copper atom replacing tungsten in a free-standing 2H-WSe2 monolayer
functional: HSE
remark: such sites, shapes and spins missed their lab check
nearest-neighbor Cu–Se distance in charge state +1: 2.48 Å
atomic charge of Cu by Bader partitioning, total charge +1: 0.47 e
total spin magnetization for charge state 0: 5 μ_B
nearest-neighbor Cu–Se distance in charge state 0: 2.52 Å
atomic charge of Cu by Bader partitioning, total charge 0: 0.51 e
total spin magnetization for charge state -1: 4 μ_B